First-principles data

4H-zinc sulfide, -0.8% (0001) biaxial strain
functional: MACE-MPA-0+D3(BJ) (machine-learned potential)
energy difference ΔE with respect to the unstrained lattice: 1.266 meV per atom
direction-averaged in-plane stress σ<sub>ip</sub> (positive for tension): -1.323 GPa

lead(II) oxide, two-dimensional (2D) nanosheet, +1% in-plane biaxial strain
functional: AM05
remark: without LO-TO splitting
highest phonon wavenumber at q = 0 (without LO–TO splitting): 457 cm⁻¹

LiMnNbO<sub>4</sub> [P4<sub>3</sub>22]
functional: SevenNet-l3i5 (machine-learned potential)
average volume per atom: 12 Å3/atom

1T-tantalum diselenide [P-3m1], -2% (0001) biaxial strain
functional: r2SCAN+rVV10
density of electronic states g(E) within roughly 0.2 eV on either side of the Fermi level: 0.462 states/eV per atom
mean Fermi velocity ⟨v<sub>F</sub>⟩: 5.784 10⁵ m/s
energy difference ΔE with respect to the unstrained lattice: 9.895 meV per atom
direction-averaged in-plane stress σ<sub>ip</sub> (positive for tension): -3.618 GPa